According to PBEsol ΔSCF on r²SCAN+rVV10 geometries, an O atom (bonded to C and Hf; one of 4 alike) of intact adsorbed Hf(OiPr)4 on α-cristobalite SiO2(101) with 4.9 single silanols per nm² (coverage 0.61 per nm²) (remark: not checked against measurements; at best metastable, as a reacted form is lower) has a core-level O 1s binding-energy shift (relative to O bonded to C and Hf in gaseous Hf(OiPr)4) of -0.22 eV.

At the HSE06 ΔSCF on r²SCAN geometries level, an O atom (neighbours In at 2.07 Å (which has 4 O), In at 2.13 Å (4 O), In at 2.26 Å (5 O), In at 2.29 Å (5 O); 3.95 Å from the defect) at an O vacancy (charge +2; the missing O was bonded to 4 In; nearest metals In at 2.2 Å, In at 2.3 Å, In at 2.3 Å, In at 2.7 Å and In at 3.6 Å) in amorphous In$_2$O$_3$ (remark: not checked against measurements; a learned potential made the glass; includes a lasting rearrangement of the glass; without the cell's charged background, about 0.2 eV higher per unit of positive charge) shows a XPS chemical shift ΔE$_b$ of the O 1s level relative to its mean in the defect-free film of 1.10 eV.

According to r²SCAN ΔSCF, a Si atom occupying a Zr lattice site next to interstitial O (Si$_\text{Zr}$–O$_\text{i}$) in monoclinic zirconium dioxide (P2$_1$/c, #14) (charge -2, on the O site with 3 Zr at 2.05 to 2.16 Å, atom: O with 3 Zr at 2.05 to 2.34 Å and 4 O at 2.44 to 2.65 Å, part of the defect) (remark: such values missed their lab check) has an O 1s binding energy minus its site-averaged value in the defect-free lattice of -1.17 eV, an initial-state O 1s binding-energy shift with respect to the O site average in the pristine crystal of -0.97 eV and a screening contribution to the O 1s binding-energy shift vs. the oxygen site average in the pristine crystal of -0.20 eV.

According to r²SCAN ΔSCF on r²SCAN+rVV10 geometries, an O atom (bonded to H and C; donating an H bond to F) of intact adsorbed acetylacetone (enol) on HfO$_2$($\bar{1}$11) (monoclinic, fluorinated, F coverage 18.3 nm⁻²) (coverage 0.76 per nm²) (remark: not checked against measurements; the surface is metastable, as it has a lower form; a bond of the surface opens) has a core-level O 1s binding-energy shift (relative to O bonded to H and C in gaseous Hacac) of 2.22 eV, an initial-state part of the O 1s shift (relative to O bonded to H and C in gaseous Hacac) of 3.25 eV and a final-state (screening) part of the O 1s shift (relative to O bonded to H and C in gaseous Hacac) of -1.03 eV.

At the LAK ΔSCF on r²SCAN geometries level, an O atom (neighbours Ga at 2.01 Å (which has 5 O), In at 2.11 Å (5 O), In at 2.17 Å (6 O); 2.05 Å from the defect) at an O vacancy (charge +2; the missing O was bonded to 3 In and 1 Ga; nearest metals In at 2.0 Å, In at 2.2 Å, Ga at 2.8 Å, In at 2.8 Å and In at 3.5 Å) in a-InGaZnO$_4$ (cooling rate 270 K/ps) (remark: not checked against measurements; a learned potential made the glass; the structure isn't a minimum in HSE06; includes a lasting rearrangement of the glass; without the cell's charged background, about 0.2 eV higher per unit of positive charge) shows a XPS chemical shift ΔE$_b$ of the O 1s level relative to its mean in the defect-free film of -0.12 eV.

According to HSE06 ΔSCF on r²SCAN geometries, an O atom (neighbours In at 2.04 Å (which has 5 O), In at 2.22 Å (5 O), In at 2.24 Å (6 O); 2.84 Å from the defect) at an O vacancy holding one H (charge -1; as H on metal; the missing O was bonded to 4 In; nearest metals In at 2.2 Å, In at 2.4 Å, In at 2.5 Å, In at 2.6 Å and In at 2.6 Å) in a-In–Ga–Zn–O with cation ratio In:Ga:Zn = 10:1:1 (remark: not checked against measurements; a learned potential made the glass; it may ionize in a larger cell; metals trap two of the electrons, and in HSE06 such forms are almost never as stable as charge +1; without the cell's charged background, about 0.2 eV higher per unit of positive charge) has a XPS chemical shift ΔE$_b$ of the O 1s level relative to its mean in the defect-free film of -0.23 eV.

At the LAK ΔSCF on r²SCAN geometries level, an O atom (of a hydroxyl; neighbours In at 2.08 Å (which has 5 O), In at 2.19 Å (6 O); H at 0.970 Å; 0.97 Å from the defect) at interstitial H (charge +1; as a hydroxyl; nearest metals In at 2.6 Å, In at 2.6 Å, Ga at 2.8 Å, In at 2.8 Å and In at 3.2 Å) in non-crystalline In-Ga oxide of metal composition In:Ga = 3:1 (remark: a learned potential made the glass; includes a lasting rearrangement of the glass; without the cell's charged background, about 0.2 eV higher per unit of positive charge) shows a XPS chemical shift ΔE$_b$ of the O 1s level relative to its mean in the defect-free film of 1.76 eV.

According to LAK ΔSCF on r²SCAN geometries, an O atom (neighbours Ga at 1.83 Å (which has 4 O), Ga at 1.92 Å (5 O), Zn at 1.93 Å (5 O)) in non-crystalline Ga-Zn oxide of metal composition Ga:Zn = 1:1 (defect-free, quenched sample 1) (remark: not checked against measurements; a learned potential made the glass) has a XPS chemical shift ΔE$_b$ of the O 1s level relative to its mean in the defect-free film of -0.26 eV.